{"compound": "MnS2", "space_group": "Pa-3", "system": "(001) surface plane, 5.5 Å thick", "method": "PBE", "remark": "doubtful", "density of states within about 0.2 eV of the Fermi energy [states/eV per atom]": 0.173, "spin polarization ratio near the Fermi energy [%]": -99.70}
{"compound": "FeSb2", "space_group": "Pnnm", "system": "(001) surface plane, 7.8 Å thick", "method": "LDA", "remark": "doubtful", "density of states within about 0.2 eV of the Fermi energy [states/eV per atom]": 0.887}
{"compound": "Fe2Co5", "space_group": "C2/m", "system": "(100) surface plane, 3.9 Å thick", "method": "LDA", "density of states within about 0.2 eV of the Fermi energy [states/eV per atom]": 1.594, "spin polarization ratio near the Fermi energy [%]": -72.50, "highest spin moment of any atom [μB]": 2.830}
{"compound": "HfNi2Si2", "space_group": "I4/mmm", "system": "(100) surface plane, 7.4 Å thick", "method": "r2SCAN", "density of states within about 0.2 eV of the Fermi energy [states/eV per atom]": 0.763}